Simulation summary

1. gas-phase reaction Ti(NMe2)3(acac) → Ti(NMe2)2(acac) + NMe2, acac: acetylacetonato: PBE0-D3(BJ) (remark: not checked against measurements) bond dissociation enthalpy at 298 K 225.3 kJ/mol, reaction entropy at 298 K and 1 bar 192 J/(mol K)
2. gas-phase reaction Mo(MeCp)(CO)2(NO) → Mo(MeCp)(CO)2 + NO: ωB97M(2)//PBE0-D3(BJ) (remark: not checked against measurements; a ground state's spin is unsure) bond dissociation enthalpy at 298 K 359.9 kJ/mol
3. gas-phase reaction SnCl2(SMe2) → SnCl2 + Me2S: PBE0-D3(BJ) (remark: not checked against measurements) bond dissociation enthalpy at 298 K 87.9 kJ/mol, reaction entropy at 298 K and 1 bar 153 J/(mol K)
4. gas-phase reaction ReCp(CO)2(NCMe) → ReCp(CO)(NCMe) + CO, NCMe: acetonitrile: PBE0-D3(BJ) (remark: not checked against measurements; a ground state's spin is unsure) bond dissociation enthalpy at 298 K 295.2 kJ/mol, reaction entropy at 298 K and 1 bar 158 J/(mol K)